Al<sub>2</sub>NP (Cm, No. 8)
functional: hybrid DFT (HSE06)
computed smallest valence-to-conduction band gap at the same k-point: 0.991 eV

EuOH (R-3m), -1.5% biaxial strain in the (0001) plane
functional: PBEsol+SOC
net magnetic moment μ: 2.0 μB/atom

ordered In<sub>0.5</sub>Ga<sub>0.5</sub>S<sub>0.5</sub>Se<sub>0.5</sub> (P3m1, No. 156)
functional: r²SCAN+D3(BJ)
average volume per atom: 25 Å^3/atom

Nb<sub>5</sub>Mo<sub>3</sub> (P4/mmm, No. 123)
functional: hybrid DFT (HSE06)
minimum optical phonon frequency ω<sub>min</sub> at the Γ point (imaginary modes negative): 44.58 cm^-1

K4Na2PBi (P-6m2)
functional: HISS
Debye temperature from elastic constants: 196.5 K

Zr<sub>2</sub>CuAs<sub>4</sub> (P-4m2, No. 115), +1.5% biaxial strain in the (001) plane
functional: DFT (PBEsol)
average volume per atom: 18 Å^3/atom

ordered In<sub>0.4</sub>Al<sub>0.6</sub>As (I-4m2, No. 119), at 1 GPa
functional: DFT (PBEsol)
average volume per atom: 24 Å^3/atom

N (Cmcm)
functional: HSE06+D3
remark: doubtful: two programs disagree under rev-vdW-DF2
average volume per atom: 21 Å^3/atom

ScIrCo<sub>4</sub> (F-43m, No. 216)
functional: HISS
electronic DOS in a window of about ±0.2 eV centered on the Fermi energy: 0.583 states/eV per atom
spin polarization near the Fermi level: -60.11 %
maximum local spin moment: 2.050 μ_B

ordered MgScMo<sub>0.5</sub>W<sub>0.5</sub>O<sub>4</sub> (C2/m, No. 12), at 5 GPa
functional: DFT (r2SCAN)
remark: not the ground state
maximum local spin moment: 1.516 μ_B

VFeBi (P6<sub>3</sub>/mmc, No. 194)
functional: OFR2
computed E<sub>g</sub>: 0.0 eV

Nb<sub>2</sub>VCuAu (I4mm, No. 107)
functional: optB88-vdW
remark: doubtful: it includes the strain energy of another functional's geometry
enthalpy of mixing ΔH<sub>mix</sub> from the I4/mmm end members Nb<sub>2</sub>VAu<sub>2</sub> and Nb<sub>2</sub>VCu<sub>2</sub>: -19.61 meV per atom